Computed values

triclinic Al2InAs3 (space group P1), Ge atom occupying an In lattice site (site 2 of 2), 1 in 4 | PBEsol | calculated gap between filled and empty levels 0.000 eV
ilmenite-type zinc metatitanate (space group R-3), Pb atom occupying a Ti lattice site, 1 in 8 | r2SCAN+rVV10 | substitution energy 7.78 eV
trigonal Cd3MgSeTe3 (space group P3m1), (11-20) facet, 11.3 Å film | HISS (remark: doubtful: it includes the strain energy of another functional's geometry) | surface energy 0.26 J/m2
Sr4P2ClBr (space group P2/m), K substituting for Sr (next to 1 Br, 2 Cl and 3 P), 1 in 16 | HSE12s | calculated widest gap near the Fermi level 1.330 eV | calculated gap between filled and empty levels 0.359 eV | net spin moment of the cell 1 μB | largest spin moment on one atom 0.343 μB